Computed values

## Ca24Sr5 in I-43m
r²SCAN results
nearest-neighbour spacing d(Ca–Ca): 3.66 angstrom
closest Sr–Ca contact distance: 3.92 angstrom

## Ag2F8Pd in P21/c
r²SCAN results
mean Ag spin magnetic moment including the spin polarization it induces: 1 μB

## CsCuF6Ga in Imma
HSE06 results
calculated E_g (direct): 4.59 eV

## Se3Sr in P-421m
r2SCAN+rVV10 results
in-plane (ab) electron effective mass: 0.53 m₀
c-axis electron effective mass: 3.3 m₀

## C22H20CdN6O10 in P-1
r2SCAN+rVV10 results
zz component of the Cd electric-field-gradient tensor in its principal axis system: -13.3 ×10²¹ V/m²
asymmetry parameter of the electric field gradient at Cd: 0.64

## Ca2MnO4 in Cmce
r2SCAN+U results
magnitude of e²qQ/h at the Mn site: 1.88 MHz
maximum manganese nuclear quadrupole resonance (NQR) frequency: 0.564 MHz

## Ba3N2O5Pa2 in I4/mmm
r2SCAN shifted to the HSE06 gap results
long-wavelength limit of the optical refractive index n_∞: 2.15
electronic part of the relative permittivity (ε_el): 4.61
refractive index at 589 nm: 2.22
zero-frequency electronic birefringence Δn(0): 0.197
optical birefringence at 589 nm: 0.221
Abbe number V_d: 21

## Mn3Sn in Fm-3m
r²SCAN results
orbital-resolved DOS at E_F for Mn 3d (eV⁻¹ per Mn atom): 0.84
orbital-resolved DOS at E_F for Sn 5s (eV⁻¹ per Sn atom): 0.009
orbital-resolved DOS at E_F for Sn 5p (eV⁻¹ per Sn atom): 0.089

## TaNb9 in P4/mmm
r²SCAN results
calculated band gap in the presence of spin-orbit coupling: 0.00 eV

## CuFrLuS3 in Cmcm
r2SCAN+rVV10 results
Fermi-level density of states g(E_F) in the presence of SOC: 0.52 per eV per atom

## Hf3Cu6Ga5 in Immm
r²SCAN results
dip position in the reflection spectrum: 400 nm
reflectivity at the dip: 41 %

## C7H11NOS in P-1
r2SCAN+rVV10 shifted to the HSE06 gap results
refractive index at 589 nm at 34° to the c axis: 1.69
refractive index at 589 nm in a direction 35° from the a axis: 1.73
index of refraction at 5° to the b-axis for a wavelength of 589 nm: 1.77